Computed values

When the etch step (*N)2(*NH)Si(OH) + H2O(g) → (*N)2Si(OH)2···*NH2 (H2O adding across the Si-N back bond (to *NH)) on β-Si3N4(0001) with surface group densities of 6.0 nm⁻² for NH2 and 6.0 nm⁻² for NH (simulation cell of 1.50 nm²) is calculated with r2SCAN+rVV10, the energy of the highest occupied state of the initial slab, referenced to vacuum is -4.49 eV, the energy of the lowest unoccupied state of the initial slab, referenced to vacuum is -0.58 eV and the transition-state shift in the cell's outward dipole moment, referenced to the surface before the step is -0.10 e Å.